At the PBEsol on HSE06 geometries level, a Cr-for-Al substitution in alpha-aluminium oxide (charge -2, spin 5/2, about C3 symmetry, nucleus: Cr with 3 O at 2.01 Å, part of the defect and with the most spin) (remark: transition-metal guests' couplings missed their lab check; the orbital term is left out, and may be large) shows a ⁵³Cr isotropic hyperfine parameter a of 10.8 MHz and a chromium-53 anisotropic hyperfine coupling T (A∥ = a$_{iso}$ + 2T) of 0.91 MHz.
At the r2SCAN on HSE06 geometries level, a Cr-for-Si substitution in sinoite (disilicon dinitride oxide) (charge -2, spin 2, about C1 symmetry, nucleus: Cr with 1 O at 1.90 Å and 3 N at 1.97 to 2.10 Å, part of the defect and with the most spin) (remark: transition-metal guests' couplings missed their lab check; the orbital term is left out, and may be large; in a test radical the isotropic part was over 25% off the all-electron value) shows a ⁵³Cr isotropic hyperfine parameter a of 18.4 MHz and a chromium-53 anisotropic hyperfine coupling T (A∥ = a$_{iso}$ + 2T) of -4.85 MHz.